First-principles data

crystal	symmetry	case	functional	result
HfMn2P2	-	(100) film, about 8 Å thick (on the ordered crystal's own axes), with Re for the outermost Mn	HSE06	density of states within about 0.2 eV of the Fermi level 0.423 states/eV per atom
omega-B2W	-	selenium atom occupying a boron lattice site (Se_B) (site 3 of 3), substituted fraction x = 1/32	PBEsol	density of states within about 0.4 eV of the Fermi level 0.270 states/eV per atom
Al4Ni7Pt	#6	-	r2SCAN	density of states within about 0.4 eV of the Fermi level 0.570 states/eV per atom; energy of mixing from Ni2Al and Pt2Al in the Pnma structure -4.436 meV/atom
rock salt AsIn	-	germanium atom occupying an indium lattice site (Ge_In), substituted fraction x = 1/16	HSE03	density of states within about 0.4 eV of the Fermi level 0.504 states/eV per atom